According to PET-OMAD-S (machine-learned potential), AlIn$_{5}$N$_{6}$ (space group R3) has a C$_{44}$ of 52.88 GPa, a ν$_{H}$ of 0.311, a theoretical Vickers hardness (H$_{v}$, empirical model) of 9.113 GPa, an aggregate compressional wave velocity V$_{P}$ of 5.812 km/s, a polycrystalline transverse sound velocity of 3.043 km/s and a Debye temperature from elastic constants of 415.1 K.
According to PET-OMat-S (machine-learned potential), TlMgScCl$_{6}$ (space group P312) has a C$_{44}$ of 6.35 GPa, a ν$_{H}$ of 0.315, an aggregate compressional wave velocity V$_{P}$ of 3.065 km/s, a polycrystalline transverse sound velocity of 1.594 km/s and a Debye temperature from elastic constants of 171.2 K.
According to MACE-MPA-0 (machine-learned potential), MoGaB$_{4}$ (space group P6/mmm) has a C$_{44}$ of 31.92 GPa, a ν$_{H}$ of 0.245, an aggregate compressional wave velocity V$_{P}$ of 6.399 km/s, a polycrystalline transverse sound velocity of 3.719 km/s and a Debye temperature from elastic constants of 569.3 K.
According to MACE-MPA-0+D3(BJ) (machine-learned potential), NaIrTe2 (space group P63/mmc) has a C$_{44}$ of 11.37 GPa and a ν$_{H}$ of 0.314.
According to MACE-MPA-0 (machine-learned potential), KNbS3 (space group R-3) has a C$_{44}$ of 4.18 GPa, a ν$_{H}$ of 0.323, an aggregate compressional wave velocity V$_{P}$ of 3.586 km/s, a polycrystalline transverse sound velocity of 1.832 km/s and a Debye temperature from elastic constants of 204.0 K.
According to SevenNet-0 (machine-learned potential), Ni$_{3}$Al$_{2}$Si (space group P4/mmm) has a C$_{44}$ of 75.62 GPa, a ν$_{H}$ of 0.416, an aggregate compressional wave velocity V$_{P}$ of 6.180 km/s, a polycrystalline transverse sound velocity of 2.338 km/s and a Debye temperature from elastic constants of 346.1 K.
At the MACE-MPA-0 (machine-learned potential) level, RuRh$_{4}$Al$_{5}$ (space group P4/m) shows a C$_{44}$ of 124.7 GPa, a ν$_{H}$ of 0.253, an aggregate compressional wave velocity V$_{P}$ of 6.799 km/s, a polycrystalline transverse sound velocity of 3.911 km/s and a Debye temperature from elastic constants of 543.0 K.
According to GGA-PBEsol, MgNaAgSnS$_{4}$ (space group I-4) has a C$_{44}$ of 15.22 GPa, a highest phonon frequency at q = 0 for the cell used in the calculation of 344.3 cm-1, a ν$_{H}$ of 0.385, an aggregate compressional wave velocity V$_{P}$ of 4.265 km/s, a polycrystalline transverse sound velocity of 1.845 km/s and a Debye temperature from elastic constants of 213.8 K.
According to rVV10, SnAs$_{2}$Se$_{4}$ (space group R-3m) has a C$_{44}$ of 31.39 GPa and a ν$_{H}$ of 0.251.
According to PET-OMAD-S (machine-learned potential), MoNi4 (space group I4/m) has a C$_{44}$ of 129.4 GPa, a ν$_{H}$ of 0.322, an aggregate compressional wave velocity V$_{P}$ of 6.022 km/s, a polycrystalline transverse sound velocity of 3.086 km/s and a Debye temperature from elastic constants of 459.3 K.
At the Stillinger-Weber (force field) level, CdHg2Zn2Te5 (space group I-4m2) shows a C$_{44}$ of 19.44 GPa, a ν$_{H}$ of 0.332, an aggregate compressional wave velocity V$_{P}$ of 3.216 km/s, a polycrystalline transverse sound velocity of 1.612 km/s and a Debye temperature from elastic constants of 170.4 K.
According to GGA-PBEsol, LiCu$_{2}$Si (space group Fm-3m) (external pressure of 20 GPa) has a C$_{44}$ of 154.4 GPa, a ν$_{H}$ of 0.310, an aggregate compressional wave velocity V$_{P}$ of 6.976 km/s, a polycrystalline transverse sound velocity of 3.662 km/s and a Debye temperature from elastic constants of 563.5 K.
According to PET-MAD-S 1.6 (machine-learned potential), MgLaCuP$_{2}$ (space group P3m1) has a C$_{44}$ of 40.94 GPa, a ν$_{H}$ of 0.258, an aggregate compressional wave velocity V$_{P}$ of 5.314 km/s, a polycrystalline transverse sound velocity of 3.035 km/s and a Debye temperature from elastic constants of 365.9 K.
According to PET-OMat-S+D3(BJ) (machine-learned potential), In$_{2}$Ga$_{3}$AsBi$_{4}$ (space group R3m) has a C$_{44}$ of 15.52 GPa, a ν$_{H}$ of 0.314, an aggregate compressional wave velocity V$_{P}$ of 3.043 km/s, a polycrystalline transverse sound velocity of 1.584 km/s and a Debye temperature from elastic constants of 164.9 K.
At the WC level, LiAu$_{2}$Si (space group Fm-3m) shows a C$_{44}$ of 59.57 GPa and a ν$_{H}$ of 0.363.
According to SevenNet-0 (machine-learned potential), Sr2CuGa3 (space group P-6m2) has a C$_{44}$ of 11.10 GPa, a ν$_{H}$ of 0.355, an aggregate compressional wave velocity V$_{P}$ of 3.194 km/s, a polycrystalline transverse sound velocity of 1.516 km/s and a Debye temperature from elastic constants of 172.6 K.
According to PET-OMat-S (machine-learned potential), tetragonal Cu₂InMnSe₄ (space group I4̄2m, No. 121) has a C$_{44}$ of 21.81 GPa, a ν$_{H}$ of 0.373, an aggregate compressional wave velocity V$_{P}$ of 3.790 km/s, a polycrystalline transverse sound velocity of 1.704 km/s and a Debye temperature from elastic constants of 199.0 K.
According to EAM (force field), Zr$_{2}$PdNi$_{3}$Al$_{2}$ (space group P3m1) has a C$_{44}$ of 29.26 GPa, a ν$_{H}$ of 0.419, an aggregate compressional wave velocity V$_{P}$ of 4.602 km/s, a polycrystalline transverse sound velocity of 1.715 km/s and a Debye temperature from elastic constants of 229.0 K.
According to EAM (force field), Fe$_{2}$PtPd (space group P4/mmm) has a C$_{44}$ of 91.03 GPa, a ν$_{H}$ of 0.370, an aggregate compressional wave velocity V$_{P}$ of 4.504 km/s, a polycrystalline transverse sound velocity of 2.049 km/s and a Debye temperature from elastic constants of 292.5 K.
At the SevenNet-0 (machine-learned potential) level, Nb3Cu2 (space group I4/mmm) (remark: doubtful: it relaxed to a cell whose proportions differ from the given one's by over 8%) shows a C$_{44}$ of 24.49 GPa, a ν$_{H}$ of 0.468, an aggregate compressional wave velocity V$_{P}$ of 5.008 km/s, a polycrystalline transverse sound velocity of 1.233 km/s and a Debye temperature from elastic constants of 166.3 K.
According to PET-OMat-S (machine-learned potential), WAu$_{6}$Sn (space group P4/mmm) has a C$_{44}$ of 18.35 GPa, a ν$_{H}$ of 0.454, an aggregate compressional wave velocity V$_{P}$ of 2.910 km/s, a polycrystalline transverse sound velocity of 0.843 km/s and a Debye temperature from elastic constants of 108.2 K.
According to PET-MAD-S 1.6 (machine-learned potential), MgZnIn4O8 (space group R3m) has a C$_{44}$ of 52.53 GPa, a ν$_{H}$ of 0.330, an aggregate compressional wave velocity V$_{P}$ of 6.074 km/s, a polycrystalline transverse sound velocity of 3.057 km/s and a Debye temperature from elastic constants of 438.6 K.
According to PET-OMat-S (machine-learned potential), Ir$_{2}$MgAl (space group P4/mmm) has a C$_{44}$ of 109.0 GPa, a ν$_{H}$ of 0.257, an aggregate compressional wave velocity V$_{P}$ of 4.951 km/s, a polycrystalline transverse sound velocity of 2.830 km/s and a Debye temperature from elastic constants of 384.9 K.
At the MACE-MPA-0 (machine-learned potential) level, BeZn$_{4}$STe$_{4}$ (space group I-4) shows a C$_{44}$ of 34.23 GPa, a ν$_{H}$ of 0.292, an aggregate compressional wave velocity V$_{P}$ of 4.050 km/s, a polycrystalline transverse sound velocity of 2.194 km/s and a Debye temperature from elastic constants of 245.2 K.
According to GGA-PBEsol, AgIn$_{3}$P$_{2}$Se$_{2}$ (space group P-4m2) has a C$_{44}$ of 26.08 GPa, a ν$_{H}$ of 0.343, an aggregate compressional wave velocity V$_{P}$ of 4.063 km/s, a polycrystalline transverse sound velocity of 1.984 km/s and a Debye temperature from elastic constants of 223.0 K.
At the SevenNet-0 (machine-learned potential) level, Li3AgBr4 (space group I-42m) shows a C$_{44}$ of 8.73 GPa, a ν$_{H}$ of 0.372, an aggregate compressional wave velocity V$_{P}$ of 2.943 km/s, a polycrystalline transverse sound velocity of 1.330 km/s and a Debye temperature from elastic constants of 148.4 K.
According to SevenNet-l3i5 (machine-learned potential), KIrSe$_{2}$ (space group R3m) has a C$_{44}$ of 19.78 GPa, a ν$_{H}$ of 0.320, an aggregate compressional wave velocity V$_{P}$ of 3.676 km/s, a polycrystalline transverse sound velocity of 1.891 km/s and a Debye temperature from elastic constants of 218.7 K.
At the MACE-MPA-0 (machine-learned potential) level, Ba$_{3}$O$_{2}$Se (space group P-3m1) shows a C$_{44}$ of 29.24 GPa, a ν$_{H}$ of 0.293, an aggregate compressional wave velocity V$_{P}$ of 3.828 km/s, a polycrystalline transverse sound velocity of 2.071 km/s and a Debye temperature from elastic constants of 231.3 K.
At the PET-OMat-S (machine-learned potential) level, CsRbLiInH$_{6}$ (space group P3m1) shows a C$_{44}$ of 4.98 GPa, a ν$_{H}$ of 0.255, an aggregate compressional wave velocity V$_{P}$ of 2.857 km/s, a polycrystalline transverse sound velocity of 1.638 km/s and a Debye temperature from elastic constants of 208.5 K.
According to Stillinger-Weber (force field), Hg$_{5}$S$_{3}$Te$_{2}$ (space group I-4m2) has a C$_{44}$ of 22.65 GPa, a ν$_{H}$ of 0.358, an aggregate compressional wave velocity V$_{P}$ of 3.089 km/s, a polycrystalline transverse sound velocity of 1.455 km/s and a Debye temperature from elastic constants of 160.1 K.
According to SevenNet-0 (machine-learned potential), Ir4Cu3 (space group R3) has a C$_{44}$ of 41.66 GPa, a ν$_{H}$ of 0.401, an aggregate compressional wave velocity V$_{P}$ of 4.113 km/s, a polycrystalline transverse sound velocity of 1.676 km/s and a Debye temperature from elastic constants of 236.9 K.
At the MACE-MPA-0 (machine-learned potential) level, AgHgAsO4 (space group I-4) shows a C$_{44}$ of 4.99 GPa, a ν$_{H}$ of 0.378, an aggregate compressional wave velocity V$_{P}$ of 2.663 km/s, a polycrystalline transverse sound velocity of 1.179 km/s and a Debye temperature from elastic constants of 152.1 K.